Simulation summary

B1 C28 N1 Si30 (space group P3, No. 143), temperature: 300, carriers: electrons, doping: 19 by r2SCAN's bands with HSE06's correction to the gap (without spin-orbit coupling) → computed electronic band gap of the bands employed 2.80 eV
C1 Si2 (space group P4_2/ncm, No. 138), temperature: 300, carriers: holes, doping: 19 by r2SCAN's bands with HSE06's correction to the gap (without spin-orbit coupling) → computed electronic band gap of the bands employed 1.69 eV